Computed values

Compound & Symmetry & System & Theory & Remark & Result \\
\hline
amorphous mixed oxide of indium, gallium and zinc in the atomic proportions 1:1:2 & - & Zn atom (bonded to 4 O; 3.43 Å from the defect) at an O vacancy holding one H (charge -1; as H on metal; the missing O was bonded to 2 Ga and 1 Zn; nearest metals In at 1.8 Å, Zn at 2.1 Å, Ga at 2.7 Å, In at 3.0 Å and Ga at 3.1 Å) & r2SCAN & not checked against measurements; a learned potential made the glass; it may ionize in a larger cell; metals trap two of the electrons, and in HSE06 such forms are almost never as stable as charge +1; without the cell's charged background, about 0.2 eV higher per unit of positive charge; with the core hole its sign may differ & initial-state chemical shift of the Zn 1s binding energy from its mean in the defect-free film -0.41 eV; initial-state Zn 1s core-level binding energy shift relative to the same atom in the defect-free structure 0.11 eV \\
bare W(110) & - & reaction Hf(NEtMe)4 → C12H31HfN4* + H* (by C-H scission; Hf(NEtMe)4 = tetrakis(ethylmethylamido)hafnium) at a full inhibitor layer of butylphosphonic acid (bound by BuPO3H2 → PC4H10O3* + ½ H2; 5.4 per nm²), less one molecule per cell,, 1.48 nm² cell, gas at 10 Pa & transition-state theory on optB88-vdW//r2SCAN+rVV10 & not checked against measurements; a higher saddle may lie on the way; an unconfirmed saddle; the reference layer relaxed to a lower form; with estimated vibrations & log10 of the rate constant from the adsorbed state in s⁻¹ at 250 °C -15.2 \\
Si-doped t-HfO2 (P42/nmc) at 12.5% of cation sites, with dopants filling successive neighbouring cation planes perpendicular to the polar-phase c axis & - & variable-cell relaxation to zero stress, Hf28Si4O64 supercell & PBEsol & not checked against measurements; the tetragonal cell is distorted, and is tetragonal only on average & shortest lattice parameter of the pseudocubic cell 4.994 Å; intermediate pseudocubic lattice parameter 4.996 Å; largest pseudocubic lattice parameter 5.209 Å \\
gaseous TaH2Cl3 & - & name: trichlorodihydridotantalum & ωB97X-D3(BJ) & - & centre-to-ligand Ta–H distance 1.736 Å; center-to-ligand d_min(Ta–Cl) 2.266 Å; maximum centre-to-ligand Ta–Cl distance 2.281 Å; smallest Cl–Ta–Cl valence angle 102 °; maximum Cl-Ta-Cl angle 156 °; smallest angle between Ta–Cl and Ta–H bonds at the same Ta atom 84 ° \\
monoclinic HfO2 & P21/c & Be at the Hf position (Be_Hf), net magnetization 1 μB (q = -1), 0 μB (q = -2) & r2SCAN & it has rearranged away from the named sites; one charge is never the lowest (negative U); the host also self-traps holes; from an extrapolated curve; such barriers missed their lab check, and real ones can be far lower & height of the crossing point above the initial-state minimum in the configuration coordinate diagram, hole capture at q = -2 0.12 eV; Marcus barrier height for hole trapping at the defect with charge -2 0.14 eV \\
CaIr2B2 & Fddd & relaxed using the r2SCAN functional, a the shortest axis and c the longest & LAK + Boltzmann transport with a constant mean free path & the same calculation in r2SCAN missed its lab check; the mean Hall coefficient's sign depends on the scattering that is assumed; so anisotropic that a polycrystal's value can lie far from the mean & weak-field ordinary Hall coefficient at 295 K with the magnetic field along the a axis 16.9 ×10⁻¹⁰ m³/C; ordinary RH (B ∥ b, B → 0, 295 K) 7.33 ×10⁻¹⁰ m³/C; low-field ordinary Hall coeff. (295 K, B ∥ c, n-type negative) -10.7 ×10⁻¹⁰ m³/C; ordinary Hall coefficient R0 in the weak-field limit at 295 K, averaged over directions (negative for electron-like carriers) 4.53 ×10⁻¹⁰ m³/C \\
decomposition of CHNH* into CNH* and H* over Si/Ti-terminated TiSi2(131) in the C54 phase (lattice constants ordered a < b < c) & - & - & harmonic transition-state theory on RPBE//rev-vdW-DF2 & - & log10(k1/s⁻¹), forward step, T = 200 °C 6.4; log10(k1/s⁻¹), forward step, T = 300 °C 7.7; log10(k1/s⁻¹), forward step, T = 400 °C 8.6; log10(k_rev/s⁻¹) at 300 °C, per site at unit coverages 11.3 \\
single gas-phase pair of neutral He and Zr atoms & - & spin treatment: unrestricted, state: lowest found & scalar-relativistic CCSD(T) & unlike r2SCAN's & number of spin-up minus spin-down electrons with the atoms 1.2 Å apart 2; number of spin-up minus spin-down electrons with the atoms 1.3 Å apart 2; number of spin-up minus spin-down electrons with the atoms 1.4 Å apart 2; number of spin-up minus spin-down electrons with the atoms 1.5 Å apart 2; number of spin-up minus spin-down electrons with the atoms 1.6 Å apart 2; number of spin-up minus spin-down electrons with the atoms 1.8 Å apart 2 \\
the reaction Mo(NH)I2* → MoI2* + NH* on Mo/N-terminated β-Mo2N(001) & - & - & rev-vdW-DF2 & this method missed its lab check; the program warned about an electronic state & activation energy (Ea) relative to the adsorbed reactant state 0.74 eV \\
the aqueous cleavage of the Si-Si bond of SiH2(SiH3)-SiH3 (a cluster model of silicon) by acid hydrolysis with H3O⁺ & - & 3 further explicit waters, etchant at 1 mol/L, direct path with no adduct & ωB97M-V/C-PCM//B3LYP-D4 & this method missed its lab check; probably too high, as the hydronium must stay beside the bond & Gibbs free energy of activation ΔG‡ at 25 °C for the greatest climb from the reactants or any previously reached minimum 185.3 kJ/mol; log₁₀(k_TST/s⁻¹) per bond (25 °C, [etchant] = 1 M) -19.7 \\
Ag-substituted Al3Ti(110) (Al-terminated, one Al → Ag, site depth 5.4 Å) & - & - & r2SCAN+rVV10 on rescaled rev-vdW-DF2 geometries & the same calculation in rev-vdW-DF2 missed its lab check on pure metals & substitution energy of Ag for Al relative to bulk Ag and bulk Al 1.16 eV \\
amorphous InGaZnO4 of low density (5.24 g/cm³) & - & O atom (bonded to 1 In and 3 Zn; 3.16 Å from the defect) at an O vacancy holding one H (charge +1; as H on metal; the missing O was bonded to 1 In and 2 Zn; nearest metals In at 1.9 Å, Zn at 2.2 Å, Zn at 2.3 Å, Zn at 3.3 Å and In at 4.1 Å) & r2SCAN & not checked against measurements; a learned potential made the glass; includes a lasting rearrangement of the glass; without the cell's charged background, about 0.2 eV higher per unit of positive charge; with the core hole its sign may differ & initial-state chemical shift of the O 1s binding energy from its mean in the defect-free film 0.16 eV; initial-state O 1s core-level binding energy shift relative to the same atom in the defect-free structure 0.26 eV \\
bare Mo(110) versus amorphous HfO2 with 6.7 OH per nm² & - & initial uptake of MoCl5 after the inhibitor 3-hexyne (100 Pa; a layer with a one-molecule gap in each cell wherever it stays), precursor at 10 Pa & transition-state theory on optB88-vdW//r2SCAN+rVV10 (no better than guessing on published processes) & r2SCAN+rVV10 missed its lab check on sticking probabilities; first steps on ideal surfaces, not a film's selectivity; one patch of a glass that a learned potential made; this approach missed its lab check on selectivity; uptake on HfO2 may be too high; uptake on Mo(110) may be too high & base-10 logarithm of the uptake rate on Mo(110) relative to HfO2 at 250 °C 0.0; base-10 logarithm of the uptake rate on Mo(110) relative to HfO2 at 400 °C 0.0; base-10 logarithm of the uptake rate on Mo(110) relative to HfO2 at 550 °C 0.0 \\
the gas-phase protolysis Ni(CH2CHCH2)2 + HCl → Ni(CH2CHCH2)Cl + CH3CHCH2 & - & - & ωB97X-D3(BJ) & - & activation entropy at 298 K and 1 bar relative to the separated reactants on the singlet surface -134.5 J/(mol K); ZPE contribution to ΔH‡ relative to the separated reactants on the singlet surface 1.5 kJ/mol \\
gas-phase DEA reaction RuFCl + e⁻ → RuF⁻ + Cl & - & - & r2SCAN-D4//ωB97X-D3(BJ) & not checked against measurements & reaction threshold energy from thermochemistry at 0 K 3.05 eV \\
a shorted capacitor of polar (Pca21) Hf0.5Zr0.5O2 (001) between Ti-ended TiN(111) electrodes & - & 8 cation planes thick, ordered alloy, rock-salt TiN strained to fit the film, abrupt single-domain model, polarization counted from cubic fluorite, with 1/2 O removed for each outermost cation at its top interface & LDA on r2SCAN+rVV10 geometries & not checked against measurements & up-minus-down polarization difference in n-type SBH, averaged over both electrodes -0.03 eV; areal energy difference ΔE/A (polarised up minus polarised down) 0.00 J/m^2 \\
Cu & Fm-3m & Ta-N pair (Ta on Cu's site and interstitial N), supercell, N_sites = 108 & PBEsol on rescaled r2SCAN geometries & not checked against measurements; only an order of magnitude, with no vibrational entropy & log₁₀ K_pair at 100 °C (dilute-limit equilibrium ratio of pair concentration to the product of isolated-solute concentrations, all per host atom) 18.2; log₁₀ K_pair at 400 °C (dilute-limit equilibrium ratio of pair concentration to the product of isolated-solute concentrations, all per host atom) 10.4 \\
CaCu4In & F-43m & r2SCAN-relaxed structure & r2SCAN with spin–orbit coupling & - & ballistic conductance per unit area across the (001) plane 0.598 ×10¹⁵ S/m²; ballistic conductance per unit area across the (110) plane 0.650 ×10¹⁵ S/m²; ballistic conductance per unit area across the (111) plane 0.644 ×10¹⁵ S/m² \\
a vacancy of O at the 180° domain wall on (010) in polar orthorhombic (Pca21) ZrO2 & - & with the tetragonal pattern reversed and the polar layers in register, which is locally Pbca, charge +2, defect at (0.25, 0.75, 0.25) of the non-polar parent's cell, 3-fold O site, one defect per 54 Å² of wall, wall moving with oxygen crossing the cation plane & r2SCAN+rVV10 & not checked against measurements & Eb of the pristine domain wall (same wall area) 0.656 eV \\
gaseous AsCl2(OEt) & - & name: dichloro(ethoxy)arsine & PBE0-D3(BJ)//ωB97X-D3(BJ) & not checked against measurements & vertical ionisation energy (VIE) 10.39 eV; AEA 1.36 eV; VDE of the anion 3.30 eV \\
sphalerite-type Al0.67Sc0.33N with Ga occupying 16.7% of the cation sublattice & - & fully relaxed Al24Sc16Ga8N48 supercell, one special quasi-random structure & r2SCAN+rVV10 & - & effective number of nearest neighbors of Al 4.0; average bond distance of Al to its bonded neighbors 1.911 Å; effective number of nearest neighbors of Sc 4.0; average bond distance of Sc to its bonded neighbors 2.072 Å; effective number of nearest neighbors of Ga 4.0; average bond distance of Ga to its bonded neighbors 1.962 Å \\
θ-CuAl2 (-5 -3 4)/(-3 2 1) asymmetric 31° grain boundary doped with interstitial carbon & - & site ranked 31 of 95 by stability with a machine-learned interatomic potential (1 = most stable), 0.91 solute atoms/nm² & r2SCAN + Landauer transport & this method missed its lab check on pure metals' clean boundaries & impurity-induced excess boundary resistance (resistance × area) 0.138 fΩ m²; area-specific resistance 1.14 fΩ m²; mean probability of electron backscattering into the (-5 -3 4) grain for incidence from that grain 52.6 %; mean probability of electron backscattering into the (-3 2 1) grain for incidence from that grain 51.1 %; areal Landauer conductance 0.4560 ×10¹⁵ S/m² \\
adsorbed CH3NHC on the Si-terminated (011) surface of MnP-type RhSi (axis convention b < a < c) & - & - & rev-vdW-DF2 & this method missed its lab check & reaction energy to form it from the gases CH4, NH3 and H2 2.59 eV \\
monoclinic Ga2O3 & - & vacancy on Ga's site, Ga_tet site, q = -3, direction-averaged, no scattering from free electrons or holes & r2SCAN + T-matrix and Boltzmann transport & this method missed its lab check on dopants that give free carriers; the defect's scattering is probably a little low; the change in the bonds probably reaches beyond the atoms calculated; a lower structure may have been missed; this charge state may not be the stable one & κL at 300 K with 1 × 10¹⁷ defects/cm³ 18.7 W/(m K); κ_lat(300 K) at a defect concentration of 1×10¹⁸ cm⁻³ 18.6 W/(m K); κL at 300 K with 1 × 10¹⁹ defects/cm³ 17.9 W/(m K); lattice contribution to the thermal conductivity at 300 K with 1 × 10²⁰ defects per cm³ 13.5 W/(m K); κph (T = 300 K, n_def = 1 × 10²¹ cm⁻³) 6.34 W/(m K) \\
α-quartz SiO2(0001) with a surface F density of 9.7 nm⁻² & - & etch step (*O)2SiF2 + HF(g) + HF(g) → (*O)SiF3 + *OH + HF(g) (HF breaking the Si-O back bond, with a second HF as the proton's relay), in-plane cell area of 1.44 nm² & HSE06-D3(BJ)//r2SCAN+rVV10 with a CCSD(T) cluster correction & not checked against measurements & total adsorption energy of the two co-adsorbed reactants (negative for exothermic adsorption) -0.47 eV; energy of reaction for infinitely separated reactants and products 0.03 eV; reaction energy from separated reactants to adsorbed products -0.20 eV \\
gas-phase dissociative ionization e⁻ + c-C3F6O → C2F3O (SMILES F[C]1OC1(F)F) + CF3⁺ + 2 e⁻ & - & parent molecule: hexafluoropropylene oxide & B2GP-PLYP-D3(BJ)//ωB97X-D3(BJ) & this method's mean absolute error is over its lab check's limit & reaction threshold energy from thermochemistry at 0 K 13.15 eV \\
SiH2Cl adsorbed on Co/Si-terminated CoSi2(110) & - & - & RPBE//rev-vdW-DF2 & the same calculation in rev-vdW-DF2 missed its lab check & reaction energy to form it from the gases SiH4, HCl and H2 -1.19 eV \\
O vacancy near the amorphous HfO2/amorphous InGa3Zn2O8 interface & - & mixed Hf/In/Zn coordination (2/1/1), 0.1 Å inside a-HfO2 from interface 2 & HSE06 & one site in one model; one charge is only metastable; the defect moves or rebonds away from this site; not converged with the cell's size; a lower structure may be missing; this method missed its lab check & E(+2/+1) − EV, with EV of amorphous InGa3Zn2O8 4.42 eV; energy from the +2/+1 transition level up to the amorphous InGa3Zn2O8 CBM -1.56 eV; E(+2/+1) − EV, with EV of amorphous HfO2 4.36 eV; energy from the +2/+1 transition level up to the amorphous HfO2 CBM 1.20 eV; E(+2/0) − EV, with EV of amorphous InGa3Zn2O8 3.50 eV; energy from the +2/0 transition level up to the amorphous InGa3Zn2O8 CBM -0.64 eV \\
an isolated pair of neutral K and Tc atoms & - & lowest electronic state found & scalar-relativistic r2SCAN & - & HOMO eigenvalue at an interatomic distance of 2 Å -3.38 eV; HOMO eigenvalue at an interatomic distance of 2.2 Å -3.22 eV; HOMO eigenvalue at an interatomic distance of 2.4 Å -3.21 eV; HOMO eigenvalue at an interatomic distance of 2.6 Å -3.06 eV \\
4H-SiC & - & O-vacancy pair (O_C–V_Si), 4H polytype, charge state 0, S = 1, at the hexagonal C and quasi-cubic Si sites, approximately Cs symmetry & PBEsol on HSE06 geometries & - & total carbon spin population 1.80 electrons; total oxygen spin population 0.01 electrons; total silicon spin population 0.19 electrons \\
an isolated pair of neutral Fe and Zr atoms & - & lowest electronic state found, relative to the separate atoms & scalar-relativistic CCSD(T) & not checked against measurements; less sure, as one determinant describes the pair poorly & interaction energy at a separation of 1.2 Å 30.05 eV; interaction energy at a separation of 1.3 Å 15.48 eV; interaction energy at a separation of 1.5 Å 2.105 eV; interaction energy at a separation of 1.6 Å -0.391 eV; interaction energy at a separation of 1.8 Å -2.525 eV \\
Zr-substituted perovskite SrTiO3 (1 Zr on Ti sites per 4 formula units) & - & (001)-oriented film under +3% biaxial strain, space group P1 & LDA & not checked against measurements; for one orientation of the dopants & computed E_gap 2.7 eV \\